otherwise H-covered Ge(001)-2×1, reaction PH3(g) → PH2* + H* (dissociative adsorption) at the two atoms of one dimer (bare Ge and bare Ge), 2.56 nm² cell; transition-state theory on RPBE//r²SCAN+rVV10 (remark: r2SCAN+rVV10 missed its lab check on barriers); lg(r/s⁻¹) per free surface site, gas → TS, 1 Torr, 300 °C: -1.5; lg(r/s⁻¹) per free surface site, gas → TS, 1 Torr, 400 °C: -1.0; lg(r/s⁻¹) per free surface site, gas → TS, 1 Torr, 500 °C: -0.5; log10 k (s⁻¹) for barrier crossing from the adsorbed state, 300 °C: 5.7; log10 k (s⁻¹) for barrier crossing from the adsorbed state, 400 °C: 6.7; log10 k (s⁻¹) for barrier crossing from the adsorbed state, 500 °C: 7.4
carbon (Fd-3m, no. 227), Al substitutional, charge state -1, free-carrier scattering neglected; r²SCAN + T-matrix and Boltzmann transport (remark: this method missed its lab check on dopants that give free carriers); κ_lat(300 K) at a defect concentration of 1×10¹⁷ cm⁻³: 2330 W/(m K); κ_L at room temperature with 1 × 10¹⁸ defects/cm³: 2200 W/(m K); κ_L at room temperature with 1 × 10¹⁹ defects/cm³: 1620 W/(m K); phononic thermal conductivity at room temperature with 1 × 10²⁰ defects per cubic centimeter: 775 W/(m K); lattice part of the thermal conductivity at room temperature with 1 × 10²¹ defects per cm³: 308 W/(m K)
bare amorphous HfO2, etch step NF3(g) → 2 F (each on 1 Hf) + NF (on 1 O) (NF3 breaking its N-F bond), 1.19 nm² cell; transition-state theory on ωB97M-V//r²SCAN+rVV10 (remark: not checked against measurements; one patch of a glass that a learned potential made); log10 of the pseudo-first-order rate constant in s⁻¹ per free site, from the gas at 1 Torr and 250 °C: 3.5; log10 of the pseudo-first-order rate constant in s⁻¹ per free site, from the gas at 1 Torr and 600 °C: 2.9; log10 k (k in s⁻¹) at 25 °C, starting from the adsorbed state: 7.3; log10 k (k in s⁻¹) at 250 °C, starting from the adsorbed state: 9.6; log10 k (k in s⁻¹) at 600 °C, starting from the adsorbed state: 10.8
non-crystalline In-Zn oxide of metal composition In:Zn = 1:1, O atom (neighbours Zn at 1.94 Å (which has 4 O), Zn at 2.06 Å (4 O), Zn at 2.16 Å (5 O), Zn at 2.19 Å (5 O), In at 2.36 Å (6 O)), no defects, quench #3, broadening = 1 eV, energy calibrated to expt. ZnO peak; r²SCAN with a full core hole (remark: such values missed their lab check; a learned potential made the glass); O K-edge absorption onset at a cross section of 0.25 Mb: 531.79 eV; centroid energy of the O K-edge absorption spectrum between 528 and 548 eV: 538.39 eV; O K-edge XAS peak position (1st of 4 peaks): 533.8 eV; O K-edge NEXAFS peak energy (2nd peak out of 4): 539.7 eV; photon energy at the 3rd of 4 O K-edge absorption maxima: 544.7 eV; O K-edge NEXAFS peak position (4th of 4): 546.4 eV
gaseous AlHCl, name: chlorohydridoaluminium; binary-encounter-Bethe (BEB) theory on Hartree-Fock orbitals with an ωB97M-V threshold (remark: not checked against measurements); total electron-impact ionization cross section at 70 eV: 6.95 Å²; total electron-impact ionization cross section at 100 eV: 6.42 Å²; total electron-impact ionization cross section at 200 eV: 4.73 Å²; total electron-impact ionization cross section at 500 eV: 2.61 Å²; total electron-impact ionization cross section at 1000 eV: 1.55 Å²
Ru(0001) (clean surface), reaction SiMe2(C2H4CF3)(NMe2) → C7H15F3NSi* + H* (by C-H scission; SiMe2(C2H4CF3)(NMe2) = (dimethylamino)dimethyl(3,3,3-trifluoropropyl)silane), 1.01 nm² supercell, gas pressure 10 Pa; transition-state theory on rev-vdW-DF2//r²SCAN+rVV10 (remark: this method missed its lab check on sticking probabilities; assumes that the H is carried off; crowded by its periodic images); log10 of the net rate per site in s⁻¹ at 150 °C, ignoring competing reactions: 4.3; log10 of the net rate per site in s⁻¹ at 250 °C, ignoring competing reactions: 4.2; log10 of the net rate per site in s⁻¹ at 350 °C, ignoring competing reactions: 4.0; log10 of the net rate per site in s⁻¹ at 450 °C, ignoring competing reactions: 3.4
4H-carborundum, Si-site Be, minimum-energy configuration at every charge state; DD-r²SCAN (remark: not checked against measurements); lowest principal value of the force dipole tensor at defect charge q = -1, Fermi level at the top of the valence band (positive when it dilates the crystal): -2.4 eV; middle eigenvalue of the elastic dipole tensor, charge state -1, E_F at the valence band maximum (positive for lattice expansion): -0.4 eV; maximum principal elastic dipole, charge -1, E_F − E_VBM = 0 (positive for expansion): 3.6 eV
amorphous Ga-Zn oxide (Ga:Zn = 1:2), Ga atom (neighbours O at 1.83, 1.91 and 1.93 Å; nearest metal Ga at 3.02 Å; 2.03 Å from the defect) with the most spin in its sphere at an O vacancy holding one H (charge 0; as H on metal; the missing O was bonded to 1 Ga and 3 Zn; nearest metals Ga at 2.0 Å, Zn at 2.0 Å, Zn at 2.3 Å, Zn at 2.6 Å and Ga at 3.5 Å); LAK on r²SCAN geometries (remark: not checked against measurements; a learned potential made the glass; the isotropic part lacks core polarization; this form is never the stable one in HSE06); Fermi contact term of the ⁶⁹Ga nucleus: 3280 MHz; smallest-magnitude ⁶⁹Ga A-tensor principal value: 3205 MHz; intermediate-magnitude principal value of the ⁶⁹Ga hyperfine tensor: 3206 MHz; ⁶⁹Ga hyperfine principal value (largest in magnitude): 3431 MHz
pseudomorphic Ti on Ta(100); rev-vdW-DF2 (remark: the same calculation in r2SCAN+rVV10 missed its lab check on wetting); incremental formation energy per atom of layer 1 vs. unstrained bulk metal (negative values indicate wetting): -0.57 eV; formation energy per atom of monolayer 2 relative to the unstrained bulk metal: 0.20 eV; formation energy per atom of monolayer 3 relative to the unstrained bulk metal: 0.10 eV; Δγ = (E_ML/sub − E_sub − N E_bulk)/A: -0.83 J/m²; −E_ads per atom for the first monolayer, relative to free atoms (positive = bound): 5.95 eV; energy per film atom to move the first monolayer from on top of the substrate to just below its top layer: 0.73 eV
gaseous GaH2F⁻, doublet, anion of: fluorodihydridogallium; ωB97X-D3(BJ); energy of zero-point vibrations: 0.358 eV
the Σ3 (55-1)/(117)[1-10] asymmetric tilt grain boundary in fluorite CoSi2; GGA-PBEsol (remark: not checked against measurements; may include another fault beside the boundary; a lower structure may exist; may depend on the cell's size); work of separation of the interface: 3.42 J/m²
HF-assisted hydrolysis of the Si–O bond in Si(CH3)3-OSiH3 (a low-k organosilicate cluster model) in aqueous solution, adduct-free direct pathway, 1 M etchant, 3 added explicit waters; LC-ωPBE-D3(BJ)/SMD//B3LYP-D4 (remark: this method missed its lab check; the change with temperature is unreliable); per-bond log10 TST rate (rate in s⁻¹) for 1 M etchant at T = 80 °C: -4.9
a-In–Ga–Zn–O with cation ratio In:Ga:Zn = 1:3:6, O atom (neighbours Zn at 1.98 Å (which has 4 O), Zn at 1.99 Å (4 O), Zn at 2.03 Å (5 O), In at 2.08 Å (4 O); 1.53 Å from the defect) at an O vacancy (charge +1; the missing O was bonded to 1 In, 1 Ga and 2 Zn; nearest metals Ga at 1.8 Å, In at 2.0 Å, Zn at 2.1 Å, Zn at 2.1 Å and Zn at 3.5 Å); r²SCAN (remark: not checked against measurements; a learned potential made the glass; this form is never the stable one in HSE06); ¹⁷O isotropic hfcc: -75.0 MHz; smallest-magnitude ¹⁷O A-tensor principal component: -64.0 MHz; ¹⁷O hyperfine principal value (intermediate in magnitude): -64.0 MHz; ¹⁷O hyperfine tensor eigenvalue of greatest magnitude: -96.0 MHz
CH2CHCHO adsorbed on Ni(111); optB88-vdW//rev-vdW-DF2 (remark: the same calculation in rev-vdW-DF2 missed its lab check); adsorption energy E_ads (negative = bound): -1.78 eV; formation energy relative to CH4(g), H2O(g) and H2(g): 2.70 eV
the gas-phase reaction EtCpH → EtCp + H, EtCpH: 1-ethylcyclopentadiene; r²SCAN-D4//PBE0-D3(BJ) (remark: not checked against measurements); 298 K enthalpy of reaction: 317.5 kJ mol⁻¹
the gas-phase dissociative electron attachment e⁻ + Ir(acac)(C2H4) → Ir(C2H4) + acac⁻, acac: acetylacetonato; r²SCAN-D4//ωB97X-D3(BJ) (remark: not checked against measurements); thermochemical onset at 0 K: 1.12 eV
Ti(NEt2)4 adsorbed on bare C54-TiSi2(001), adsorbed as the whole molecule, 0.64 per square nanometre; r²SCAN+rVV10 (remark: the thin slab distorts; the surface is metastable, as it has a lower form); E_def(surface): 0.07 eV; adsorbate deformation energy: 0.18 eV; interaction energy of the deformed adsorbate and surface: -2.11 eV; nonlocal dispersion component of E_ads: -1.13 eV
a-Al2O3 with a surface OH coverage of 7.2 per nm², tricarbonyl(cycloheptatriene)molybdenum adsorbed on a full inhibitor layer of bis(dimethylamino)dimethylsilane (bound by SiMe2(NMe2)2 + H* → SiC4H12N* + C2H7N; 1.8 per nm²), 1.11 nm² supercell; transition-state theory on ωB97M-V//r²SCAN+rVV10 (remark: not checked against measurements; one patch of a glass that a learned potential made; the slab has a lower form; with estimated vibrations); molecular desorption activation energy from the local Arrhenius slope at 250 °C: 0.63 eV; log10 of the first-order rate constant for molecular desorption in s⁻¹ at 150 °C: 10.4; log10 of the first-order rate constant for molecular desorption in s⁻¹ at 250 °C: 11.9; log10 of the first-order rate constant for molecular desorption in s⁻¹ at 350 °C: 12.8
the third intermediate in the aqueous oxidation of the Ga-As bond of GaCl2(H2O)-AsH2 (a cluster model of GaAs) by Br2, 3 further explicit waters, etchant at 1 mol/L, multistep oxidation; at this point: with the bond whole and no new group other than water on the metal after the oxidant has split; ωB97M-V/SMD//B3LYP-D4; bond order (Wiberg) of the Ga–As linkage to the departing fragment: 0.68; IAO charge on the central Ga atom: 0.86 e; IAO-derived partial atomic charge on the As being displaced: 0.65 e
aluminium nitride, Pd interstitial defect, at the energy minimum of the migration path; r²SCAN (remark: not checked against measurements); relaxation volume in charge state 0: 17.3 Å3
copper (Fm-3m, no. 225), H atoms randomly occupying interstitial sites, concentration of 2.9 per 100 host sites; r²SCAN on PBEsol geometries; g(E_F), electronic density of states per atom at the Fermi level: 0.28 states/(eV atom)
α-quartz silicon(IV) oxide, Au interstitial defect, minimum-energy configuration at every charge state; DD-r²SCAN (remark: a doubtful state; not checked against measurements); (+1/-1) thermodynamic transition level above the valence band edge: 6.58 eV; d(E_T − E_V)/dp, +1/-1 level: 81 meV/GPa; linear pressure coefficient of E_CBM − ε(+1/-1): 48 meV/GPa
In2O3 in the amorphous phase, O atom (of a hydroxyl; neighbours In at 2.13 Å (which has 6 O), In at 2.29 Å (6 O), In at 2.36 Å (6 O); H at 0.997 Å; 1.0 Å from the defect) at interstitial H (charge -1; as a hydroxyl; nearest metals In at 2.6 Å, In at 2.7 Å, In at 2.8 Å, In at 2.9 Å and In at 2.9 Å); LAK on r²SCAN geometries (remark: such values missed their lab check; a learned potential made the glass; it may ionize in a larger cell; metals trap two of the electrons, and in HSE06 such forms are almost never as stable as charge +1; includes a lasting rearrangement of the glass); electric quadrupole coupling constant C_Q of the O-17 nucleus: -4.59 MHz; asymmetry parameter of the nuclear quadrupole interaction: 0.23
NO adsorbed on Si-terminated TaSi2(10-12); detailed balance with unit sticking on rev-vdW-DF2 (remark: this method missed its lab check on binding energies; the surface itself rearranges); desorption rate constant at 200 °C, log10(k/s⁻¹): -13.7; desorption rate constant at 300 °C, log10(k/s⁻¹): -8.3; desorption rate constant at 400 °C, log10(k/s⁻¹): -4.6